First-principles data

Task: estimate the RPBE//r²SCAN+rVV10 result for the etch step (*O)2Si(OH)2 + H2O(g) → (*O)Si(OH)3 + *OH (H2O breaking the Si-O back bond; once the site has reacted with 1 H2O) on NH2-terminated α-cristobalite SiO2(101) at 4.9 NH2 nm⁻² (simulation cell of 1.63 nm²) (remark: not checked against measurements; the surface is metastable, as it has a lower form).
Answer: energy of adsorption before reaction (negative = favourable) -0.06 eV, product energy relative to the separated reactants 0.53 eV and ΔE_rxn (separated reactants → product, best site found) -0.12 eV